Simulation summary

Q: What does B1WC give for SrVO3 in P21/m?
A: The magnetic moment is 0.20 μ_B/atom.

Task: estimate the OFR2 result for Mn2FeAs in F-43m (+1% uniaxial strain along [111]) (remark: doubtful).
Answer: magnetic moment 0.75 μ_B/atom